At the DFT-HSE06 level, a complex of F replacing O and Ge replacing Al in sapphire (aluminium oxide) (charge +1, spin 1/2, about C1 symmetry, nucleus: O with 3 Al at 1.86 to 1.96 Å and 1 Ge at 1.91 Å, 1.91 Å from the atom with the most spin) (remark: this charge is never the stable one; the sign means little, as η is near 1) shows a ¹⁷O nuclear quadrupole coupling e²Qq/h of -3.05 MHz and a nuclear quadrupole coupling asymmetry η of 0.90. According to rev-vdW-DF2, solid Fe(C9H11O)(C5H5) (C9H11O has SMILES CCCC([O-])=C1C=CC=C1) (molecular crystal, space group P212121, 4 formula units per primitive cell) has a calculated density of 1.511 g/cm³, a shortest lattice parameter of 5.644 Å, a second-shortest cell length of 9.851 Å, a longest unit-cell edge of 20.252 Å and a lowest zone-centre optical phonon wavenumber of 26 cm^-1. According to ωB97M-V/SMD//B3LYP-D4, the aqueous cleavage of the Ge-Se bond of GeH2(OH)-SeGeH3 (a cluster model of GeSe) by HCl (3 further explicit waters, etchant at 1 mol/L, its parts already together, an alternative to the lowest path found, direct path with no adduct) (remark: this method missed its lab check; the vibrations don't confirm a saddle) has a maximum Gibbs energy rise from the reactants or any minimum to a later transition state at 25 °C of 57.5 kJ mol⁻¹. According to HSE06 on r2SCAN geometries, AlSb (space group F-43m) doped with 5.4×10²⁰ cm⁻³ Si occupying 3.12% of the Sb sublattice (periodic array of neutral dopants, at the undoped r2SCAN+rVV10 lattice, no spin-orbit coupling) (remark: not checked against measurements) has a ΔE_VBM (doped minus undoped, host cores aligned) of 0.083 eV, an unfolded spectral weight of the valence band maximum of 99 %, a fraction of the valence band edge state on silicon of 2.0 %, an E_C(doped) − E_C(undoped) with the host cores aligned of 0.040 eV, a spectral weight retained by the conduction band edge of 100 % and a Si-projected weight of the conduction-band edge of 0.6 %. At the TASK on r2SCAN geometries level, iodine-doped R3m InGaZnO4 with a dopant concentration of 1.4×10²¹ cm⁻³ (2.78% of the oxygen sites) (crystal with Ga and Zn in separate layers, periodic array of neutral dopants, site beside 1 Ga and 3 Zn, at the undoped r2SCAN lattice, no spin-orbit coupling) (remark: not checked against measurements) shows a Ē(I p, VB) − E_VBM of -0.13 eV, a bottom of the I p level in the valence band (above the valence band edge) of -0.20 eV, a highest energy of the I p-derived level in the valence band, above the VBM of -0.07 eV, an electron occupancy of the resonant I p level in the valence band of 100 % and a share on I of the I p level in the valence band of 28 %. According to rev-vdW-DF2//r2SCAN+rVV10, the reaction Hf* + 4 F* + 4 CH3OH(g) → Hf(OCH3)4(g) + 4 HF(g) at the added Hf atom (originally bonded to 6 F) on HfF4(100) with one added HfF4 unit (1.52 nm² cell) (remark: r2SCAN+rVV10 missed its lab check on which materials etch) has an energy of the overall reaction per atom removed of 3.16 eV. According to DFT-HSE06, Si substitutional at the S site of freestanding single-layer GaS (remark: such values missed their lab check) has a (1+/0) level relative to the valence band maximum of 0.28 eV, a (1+/0) level's depth below the conduction band minimum of 2.96 eV, a (+1/0) transition level referenced to vacuum of -6.50 eV, a (0/1-) level relative to the valence band maximum of 2.23 eV, a (0/1-) level's depth below the conduction band minimum of 1.00 eV and a (0/-1) transition level referenced to vacuum of -4.54 eV. At the PBE0-D3(BJ) on r2SCAN+rVV10 geometries level, the reaction Hf-O + CH3OH → Hf-OCH3 + H-O of one molecule with one Hf-O bond in HfSiO4 in the amorphous state (lowest found in a search over such bonds) (remark: barely checked against measurements; a learned potential made the glass; probably about 0.2 eV too low, to judge by coupled cluster on molecules; the search is unsure in glasses with a metal) shows a reaction barrier measured from the free molecule and the empty glass of -0.56 eV. At the HSE06 on r2SCAN geometries level, an In atom (bonded to 5 O; 2.84 Å from the defect) at interstitial H (charge +1; as a hydroxyl; nearest metals Zn at 2.3 Å, Zn at 2.5 Å, In at 2.8 Å, In at 2.8 Å and In at 3.0 Å) in amorphous InZnO_x (In/Zn = 1/3) (remark: such values missed their lab check, which had only other elements; a learned potential made the glass; includes a lasting rearrangement of the glass; the sign means little, as η is near 1) shows a ¹¹⁵In quadrupole coupling C_Q (eQV_zz/h) of 199 MHz. According to DFT-r2SCAN, a Ga atom (bonded to 4 O; 2.79 Å from the defect) at interstitial H (charge +1; as a hydroxyl; nearest metals Ga at 2.5 Å, Ga at 2.5 Å, Ga at 2.8 Å, Ga at 2.9 Å and Ga at 3.2 Å) in amorphous Ga2O3 (remark: such values missed their lab check; a learned potential made the glass; includes a lasting rearrangement of the glass) has a ⁷¹Ga NMR quadrupolar coupling parameter C_Q of -21.2 MHz and an asymmetry parameter of the nuclear quadrupole interaction of 0.10. According to DD-PBE0 on HSE06 geometries, a complex of C replacing O and Ti replacing Hf in ordered Hf0.5Zr0.5O2 in Pc, No. 7 (polar orthorhombic phase, Hf and Zr in alternate (001) planes, charge +1, spin 1/2, on the O site with 2 Hf and 1 Zr at a mean 2.11 Å, about C1 symmetry, nucleus: Ti with 6 O at 1.96 to 2.33 Å and 1 C at 2.02 Å, part of the defect, 2.02 Å from the atom with the most spin) (remark: this charge is never the stable one) has a net spin within the atom's Voronoi cell of -0.040 electrons. At the HSE06 on r2SCAN geometries level, an In atom (bonded to 5 O; to 6 O without the defect; 3.95 Å from the defect) at interstitial H (charge +1; as a hydroxyl; nearest metals Ga at 2.4 Å, In at 2.6 Å, In at 2.8 Å, In at 2.9 Å and Zn at 3.2 Å) in In-Ga-Zn oxide (amorphous, 10:1:1 metal atomic ratio) (remark: such values missed their lab check, which had only other elements; a learned potential made the glass; includes a lasting rearrangement of the glass) shows a ¹¹⁵In quadrupole coupling C_Q (eQV_zz/h) of 164 MHz.